Calculated properties

r2SCAN run on GeSc5Se5 (space group C2/m, No. 12) finished: lattice parameter along the a axis = 12.21 Å, b lattice parameter = 5.454 Å, unit-cell edge length c = 7.694 Å, crystal density = 4.729 g/cc, average nearest-neighbour interatomic distance = 2.697 Å, lattice parameter β (conventional cell) = 108.4 °
BLYP run on AsBa2GePd6 (space group R-3m, No. 166) finished: density of states N(E) averaged over approximately EF ± 0.4 eV = 0.357 states/eV per atom
LDA run on Hf2NbTe8Ti (space group P1, No. 1), Te-site Br (site 8 of 8), sublattice concentration 1/16 (remark: doubtful: it includes the strain energy of another functional's geometry) finished: ΔE_sub = -0.9 eV
HSE06 run on Mg2Sr3 (space group P4/mmm, No. 123) finished: density of states N(E) averaged over approximately EF ± 0.2 eV = 0.867 states/eV per atom